Simulation summary

When MgCdS2 (R3m, #160) is calculated with r2SCAN meta-GGA, the average Bader volume per Mg atom is 6.5 Å³, the average Bader volume per Cd atom is 20.4 Å³ and the average Bader volume per S atom is 34.6 Å³.

When Ba2Pt4Ga3Si (P-4m2, #115) is calculated with r2SCAN meta-GGA, the 5p orbital population per Ba atom (occupied states) is 5.9, the DOS-weighted average of E − E_F over occupied Ba 5p states is -13.16 eV, the 5d orbital population per Pt atom (occupied states) is 9.1, the DOS-weighted average of E − E_F over occupied Pt 5d states is -3.40 eV, the 4s orbital population per Ga atom (occupied states) is 1.4 and the DOS-weighted average of E − E_F over occupied Ga 4s states is -6.47 eV.

We ran r2SCAN meta-GGA on LaNiGe2 (Cmmm, #65) and found that its ΔH_f is -0.75 eV atom⁻¹.

We ran r2SCAN+U+rVV10 on RbYNiCl6 (P312, #149) and found that its distance between the nearest nickel and chlorine atoms is 2.43 Å, its distance between the nearest yttrium and chlorine atoms is 2.63 Å and its distance between the nearest rubidium and chlorine atoms is 3.23 Å.

When Hf2Fe3Co (R-3m) is calculated with r2SCAN meta-GGA, the electric field gradient V_zz at Hf is -2.45 ×10²¹ V/m², the Hf quadrupolar asymmetry parameter η_Q is 0.00, the Hf quadrupolar coupling constant C_Q (absolute value) is 199 MHz, the highest Hf NQR frequency is 42.7 MHz, the electric field gradient V_zz at Fe is -3.88 ×10²¹ V/m² and the Fe quadrupolar asymmetry parameter η_Q is 0.10.

We ran r2SCAN+SOC on BaB4O6F2 (P2_1/c, #14) and found that its spin splitting ΔE_VB is 0.00 meV, its valence-band spin-splitting strength α_v is 0.00 eV Å, its SOC-induced conduction-band spin splitting is 0.00 meV and its linear spin-splitting coefficient of the conduction band is 0.00 eV Å.

We ran HSE06 hybrid DFT on BaLaAgTe3 (P2_1/m, #11) and found that its computed energy gap is 1.35 eV.

When C11H9F2N3O (P-1) is calculated with r2SCAN+rVV10, the 2p orbital population per C atom (occupied states) is 2.7, the occupied C 2p band center relative to the valence band maximum is -4.80 eV, the 1s orbital population per H atom (occupied states) is 0.7, the occupied H 1s band center relative to the valence band maximum is -5.41 eV, the 2p orbital population per O atom (occupied states) is 4.6 and the occupied O 2p band center relative to the valence band maximum is -2.84 eV.

When LiPa2UO8 (F222) is calculated with r2SCAN shifted to the HSE06 gap, the long-wavelength limit of the optical refractive index n_∞ is 2.18, the optical dielectric constant is 4.75, the index of refraction at 589 nm is 2.24, the Δn(λ → ∞) is 0.060, the birefringence Δn at 589 nm is 0.059 and the V-number is 25.

We ran r2SCAN meta-GGA on ScRhZn (Cmcm) (remark: metallic, and in good metals electrons carry most of the heat) and found that its B/G is 2.77, its v_l is 5.12 km s⁻¹, its v_t is 2.53 km s⁻¹, its mean sound velocity v_m is 2.84 km s⁻¹, its Debye temp. is 332 K and its theoretical minimum κ_L is 0.87 W m⁻¹ K⁻¹.

We ran r2SCAN meta-GGA on Sr2Ru2GeN (Immm, #71) and found that its imaginary part of the dielectric constant due to interband transitions at 3 eV is 9.4 and its imaginary part of the dielectric constant due to interband transitions at 5 eV is 4.4.

When TlAlF4 (C2/c, #15) is calculated with HSE06 hybrid DFT, the computed energy gap is 5.50 eV.

We ran r2SCAN meta-GGA on CaPt3As (P4/nmm, #129) and found that its 3d-projected local density of states at the Fermi level per eV per calcium atom is 0.14, its 5d-projected local density of states at the Fermi level per eV per platinum atom is 0.56, its 4s-projected local density of states at the Fermi level per eV per arsenic atom is 0.021 and its 4p-projected local density of states at the Fermi level per eV per arsenic atom is 0.56.

When Sr2Au3Ga (Pmm2, #25) is calculated with r2SCAN meta-GGA, the distance between the nearest gold and gallium atoms is 2.56 Å, the closest Au–Au contact distance is 2.79 Å and the distance between the nearest strontium and gold atoms is 3.25 Å.

We ran r2SCAN+U+rVV10 on Tl2MnCl2F2 (I4/mmm, #139) and found that its largest sphere-integrated spin magnetic moment is 4.29 μB.

When Ni5Ga (Cmmm) is calculated with r2SCAN meta-GGA, the average Bader volume per Ni atom is 10.9 Å³ and the average Bader volume per Ga atom is 10.9 Å³.